Computed values

r2SCAN on HSE06 geometries predicts that N on O's site next to Si on Al's site in alpha-Al2O3 (R-3c) (charge -1, spin 1/2, about C1 symmetry, nucleus: O with 1 Si at 1.76 Å and 3 Al at 1.88 to 2.07 Å, 1.76 Å from the atom with the most spin, mean of 2 alike) (remark: this charge is never the stable one; in a test radical the isotropic part was over 25% off the all-electron value) has a Fermi contact hyperfine coupling a_iso of ¹⁷O of -103 MHz and a ¹⁷O anisotropic HFCC A_aniso (A∥ = A_iso + 2A_aniso) of -7.67 MHz.
r2SCAN on HSE06 geometries predicts that a complex of a C dopant on a N site and a Ge dopant on an Al site in 2H-AlN (charge +1, spin 1/2, about Cs symmetry, nucleus: Al with 4 N at 1.88 to 1.93 Å, 4.81 Å from the atom with the most spin) has a ²⁷Al CQ of 4.54 MHz and a net unpaired spin inside the atomic Voronoi polyhedron of 0.005 electrons.
LDA gives polar orthorhombic ZrO₂ (space group Pca2_1) with 6.25% of the cations replaced by Mg and 12.5% by Ta (zero stress, one Zr₂₆Ta₄Mg₂O₆₄ SQS supercell, coherent switching path through the t-phase) (remark: the same calculation in r2SCAN+rVV10 missed its lab check; real films switch at far lower fields) an intrinsic coercive field from max. dE/dP along the path, forward switching of 8.3 MV/cm and an intrinsic Ec from the steepest slope of the path (backward) of 11.1 MV/cm.
HSE06 predicts that a complex of a Sc dopant on a Si site and O in an interstitial position in 4H-CSi (most stable geometry for each charge state) (remark: the spin is unsure; not checked against measurements) has a (+/0) donor level above the valence band of 0.31 eV, a pressure coefficient of the energy separation from the VBM up to the (+1/0) level of 6 meV/GPa and a ∂(E_CBM − ε(+1/0))/∂P of -4 meV/GPa.
HSE06 predicts that an O vacancy with added 2 F near the interface of amorphous Al2O3 on β-Ga2O3(-201) (0.7 Å into the amorphous Al2O3 from interface 2) (remark: one site in one model; a lower structure may be missing; includes a wider rearrangement of the stack; not checked against measurements) has a binding energy (positive if bound) relative to 2 separate atoms of interstitial F 4.5 Å into the β-Ga2O3 (Fermi level at the VBM of β-Ga2O3) of 7.84 eV and a binding energy (positive if bound) relative to 2 separate atoms of interstitial F 4.5 Å into the β-Ga2O3 (Fermi level at mid-gap of β-Ga2O3) of 6.86 eV.
r²SCAN gives an O atom (bonded to 1 In, 1 Ga and 2 Zn; 3.22 Å from the defect) at interstitial H (charge -1; as a hydroxyl; nearest metals Ga at 2.5 Å, In at 2.6 Å, Zn at 2.6 Å, Zn at 3.0 Å and In at 3.1 Å) in amorphous InGaZnO_x (In/Ga/Zn molar ratio 3/2/1) (remark: not checked against measurements; a learned potential made the glass; it may ionize in a larger cell; metals trap two of the electrons, and in HSE06 such forms are almost never as stable as charge +1; includes a lasting rearrangement of the glass; without the cell's charged background, about 0.2 eV higher per unit of positive charge; with the core hole its sign may differ) an initial-state O 1s core-level binding energy shift relative to the O average in the defect-free film of 0.16 eV and an O 1s binding energy shift in the initial-state approximation, relative to the same atom without the defect of -0.06 eV.
rev-vdW-DF2 predicts that SiH2Cl adsorbed on Si-terminated TaSi2(10-12) precovered with 6.5 I per nm² (1.53 nm² cell) (remark: an adsorbed state may be short-lived; the search may have missed a lower arrangement of the layer) has a net Bader charge of the adsorbate of -0.24 e, an adsorption-induced work function shift Δφ of 0.09 eV and a maximum harmonic vibrational wavenumber of the adsorbate of 2194 cm^-1.
HSE06 on r2SCAN geometries gives an O atom (bonded to 1 Ga and 2 Zn; 2.95 Å from the defect) at an O vacancy (charge +2; the missing O was bonded to 1 Ga and 2 Zn; nearest metals Zn at 1.8 Å, Ga at 2.4 Å, Zn at 2.5 Å, Zn at 2.7 Å and Ga at 2.8 Å) in amorphous InGaZnO_x (In/Ga/Zn molar ratio 1/3/6) (remark: such values missed their lab check; a learned potential made the glass; includes a lasting rearrangement of the glass) a ¹⁷O quadrupole coupling constant (C_Q) of -5.67 MHz.
r²SCAN gives Br at the Cu(111)/β-Si₃N₄(0001) coincidence interface (most compressed Cu site, solute density 1/0.50 nm⁻², coincidence cell 9:1, twist 0°, ε(Si₃N₄) = -0.3%, -0.3%) (remark: not checked against measurements; an idealized interface, with no sites tried inside the Si3N4) a solute binding energy relative to a substitutional site in bulk Cu, negative if bound of -0.03 eV.
RPBE//rev-vdW-DF2 gives AlH₂Cl* → AlHCl* + H* over the clean Al-terminated D023-ZrAl₃(110) surface an activation barrier relative to the adsorbed reactant of 0.34 eV and a saddle-point energy with respect to the gaseous reactant of -1.35 eV.
r2SCAN ΔSCF on r2SCAN+rVV10 geometries predicts that a surface Zn atom (bonded to 4 O, and to O of the adsorbate; 1.1 Å below the adsorbate-free surface's top heavy atom; one of 4 alike) beside reacted HCOOH (split into OH (on Zn) and CHO (on O and Zn)) on hydroxylated wurtzite ZnO(0001) (5.6 bridging OH/nm²) (0.92 nm⁻² coverage) (remark: the slab has an unscreened polarization field; the slab's own field lowers the top's lines by roughly 0.2 eV against the substrate's; its calibration, in a metal, may not carry over; other products may be lower) has a Zn 2p3/2 core-level binding energy (CLBE, from the surface's pre-adsorption vacuum level, aligned to one measured peak) of 1024.20 eV.
LC-ωPBE-D3(BJ)/SMD//B3LYP-D4 with no outer waters and a literature proton hydration energy predicts that the formation of the [Ru(C₂O₄)(OH)(H₂O)₃]⁻ anion by H⁺ release from aqueous [Ru(C₂O₄)(H₂O)₄] (ligand, in any protonation state: oxalate) (remark: the same calculation in ωB97M-V/SMD missed its lab check; the method's mean absolute error on like measurements is 4.1 log units) has an acidity constant pK_a at 25 °C of 14.3.
LC-ωPBE-D3(BJ)/SMD//B3LYP-D4 gives aqueous Si–Si hydrolysis of the silicon model cluster Si(OH)₃–Si(SiH₃)₃ (3 additional explicit water molecules, pure water, associative mechanism) (remark: this method missed its lab check) a Gibbs free energy barrier at 25 °C (largest rise from the reactants or any preceding minimum) of 83.2 kJ/mol and a decadic logarithm of the Eyring–Polanyi rate per bond in s⁻¹ at 25 °C in neat water of -1.8.
r2SCAN+rVV10 predicts that the band of the antisymmetric Si-O stretch of OH bonded to Si (one mode per cell) at the reacting site before the step (O)2Hf(NEtMe)2* + H2O → (O)2Hf(NEtMe)(OH)* + HNEtMe (earlier: Hf(NEtMe)4 binds at O-H and loses NEtMe as HNEtMe, then the grafted group loses NEtMe as HNEtMe to another O-H) on a-SiO₂ surface at a coverage of 4.1 OH/nm² (1.5 nm² surface cell) (remark: one small patch, and a learned potential made the glass) has a d_avg of the bonds involved in the stretching mode of 1.607 Å, a bond-parallel Cartesian force constant k∥ between the two bonded atoms of 29.6 eV/Å² and a share of the assigned vibration in the band of 64 %.
RPBE//rev-vdW-DF2 predicts that Ru(Me-amd)2(CO)2 adsorbed on Ru(10-15) precovered with 1.8 Me-amd per nm² (1.69 nm² cell, Me-amd: N,N'-dimethylacetamidinate) (remark: the same calculation in rev-vdW-DF2 missed its lab check on clean surfaces) has an adsorbate binding energy (negative = attractive) of 0.99 eV.
r2SCAN+rVV10 gives the reaction H(g) → H(surface) on initially bare Si₀.₅Ge₀.₅(100)-p(2×2) with buckled dimers after adsorption of 6.5 H per nm² (1.23 nm² supercell) (remark: this method missed its lab check on metals; one random arrangement of the alloy) an avg. reaction energy, zero to current coverage of -3.19 eV.
RPBE//r2SCAN+rVV10 predicts that the reaction H2(g) + Cl* → H* + HCl(g) (exchange with a surface group; the molecule's H atom bonds to the surface group's Cl atom, and the rest of the molecule stays on the surface) at a surface In atom on otherwise unpassivated InP(110) surface (neighbouring P capped by H, 1.47 nm² simulation cell) (remark: not checked against measurements) has an energy change on going from the separated reactants to the separated products of 0.99 eV.
optB88-vdW//rev-vdW-DF2 gives the reaction H2O* → OH* + H* on Ru/Si-terminated CsCl-type RuSi(110) precovered with 13.4 O per nm² (0.97 nm² cell) (remark: the same calculation in rev-vdW-DF2 missed its lab check on clean surfaces' barriers; the layer has a lower arrangement that the search missed; the surface itself rearranges; the layer rearranges into a higher form than its reference, and a lower one may exist; may include a further rebuilding of the surface) a change in apparent activation energy relative to the clean surface, both measured from the gas phase of -0.28 eV.
DD-RSH-CAM gives a Na dopant on an Al site in ordered AlSb₀.₁₂₅As₀.₈₇₅ (F-43m, no. 216) (site 16e of an ordered alloy, 4 As neighbours, ⟨d⟩ = 2.48 Å) a ZPL energy for electron capture by the -1 charge state of 1.01 eV, a reorganization energy for electron capture by the q = -1 defect of 0.21 eV, a ⟨ħω⟩ (e⁻ capture, initial q = -1) of 34 meV, a lower bound on the Huang–Rhys factor S for electron capture in charge state -1 of 6.3, a classical barrier for electron capture by multiphonon emission at a center of charge -1 of 0.75 eV and a luminescence band maximum for radiative capture of an electron by the defect with charge -1 of 0.80 eV.
HSE06 predicts that a Cr dopant on a Hf site in ordered Hf₀.₅Zr₀.₅O₂ (Pc, no. 7) (polar orthorhombic phase, Hf and Zr in alternate (001) planes, charge 0, spin 1, about C1 symmetry, nucleus: O with 1 Cr at 1.97 Å, 2 Zr at 2.15 to 2.28 Å and 1 Hf at 2.40 Å, 1.97 Å from the atom with the most spin) has a Fermi contact hyperfine coupling a_iso of ¹⁷O of 4.46 MHz, a ¹⁷O anisotropic HFCC A_aniso (A∥ = A_iso + 2A_aniso) of 4.24 MHz, an eQV_zz/h at the ¹⁷O nucleus of -3.16 MHz, an electric field gradient asymmetry parameter of 0.58, a net unpaired spin inside the atomic Voronoi polyhedron of -0.031 electrons and a s contribution to the site's PAW-sphere spin magnetisation of -0.002 electrons.
r2SCAN on r2SCAN+rVV10 geometries gives the reaction Si-O + HCl → Si-Cl + H-O of one molecule with one Si-O bond in SiOₓ glass (x = 1.75, simulated as Si₄₀O₇₀) (lowest identified by screening such bonds) (remark: barely checked against measurements; the glass is a bond-switching model; probably about 0.2 eV too low, to judge by coupled cluster on molecules) an ETS (vs. free gas + empty glass) of 0.53 eV.
HISS predicts that a Si dangling bond (backed by three Si, a centre of the Pb family) near the interface of SiO2 on Si0.75Ge0.25(110) strained to Si (0.9 Å into the Si0.75Ge0.25 from interface 1, total charge 0, reaction: Si-H + H′2 → Si-H′ + HH′) (remark: one path at one site in one model; the same calculation in HSE06 missed its lab check) has a forward activation energy of 2.82 eV, an energy of the transition state relative to the final state of 2.81 eV and an energy of the final state relative to the initial state of 0.01 eV.
transition-state theory on RPBE//r2SCAN+rVV10 predicts that the reaction GaCl3(g) → GaCl2* + Cl* (dissociative adsorption; GaCl2 goes to the P atom and Cl to the Ga atom) at two bonded surface atoms (bare Ga and bare P) on bare (110) face of GaP (cell area 1.25 nm²) (remark: r2SCAN+rVV10 missed its lab check on barriers) has a log10 of the rate constant (s⁻¹) for reaction from the adsorbed state at 400 °C of 8.5, a log10 of the rate constant (s⁻¹) for reaction from the adsorbed state at 550 °C of 9.3 and a log10 of the rate constant (s⁻¹) for reaction from the adsorbed state at 700 °C of 9.9.
rev-vdW-DF2 predicts that the SiH₂Cl–H bond-breaking step SiH₃Cl* → SiH₂Cl* + H* on Si-terminated t-MoSi₂(112) with 1.8 C₆H₆ nm⁻² preadsorbed (supercell area of 1.65 nm²) (remark: this method missed its lab check on clean surfaces' barriers; an adsorbed state may be short-lived; DFT didn't follow the whole path) has a reverse activation barrier from the separately adsorbed products of 1.06 eV.